Simulation summary

formula, case, method, remark, quadrupole coupling C_Q of ¹⁷O [MHz], field-gradient asymmetry η
melt-quenched amorphous InGaZnO4 (quench rate 270 K/ps), "O atom (neighbours Zn at 1.90 Å (which has 4 O), Zn at 1.95 Å (4 O), In at 2.09 Å (5 O), Zn at 2.09 Å (5 O); 3.29 Å from the defect) at an O vacancy (charge 0; the missing O was bonded to 1 In, 1 Ga and 1 Zn; nearest metals Ga at 1.6 Å, In at 2.4 Å, Zn at 2.5 Å, Zn at 2.8 Å and In at 3.0 Å)", LAK on r2SCAN geometries, such values missed their lab check; a learned potential made the glass; it may ionize in a larger cell, -2.29, 0.58